Calculations on amorphous Ta55Nb45 oxide with r2SCAN+rVV10 (remark: a learned potential made the glass; the cells have voids) yield a harmonic cV at 500 K of 0.423 J/g·K and a harmonic cV at 600 K of 0.439 J/g·K.
With DFT (r2SCAN), we obtain for a C_{Ga} center in InGaZnO₄ glass (arithmetic mean over sites) (remark: the same calculation in HSE06 failed its lab check; a learned potential made the glass) a (+/-) transition level above the valence band of 2.38 eV.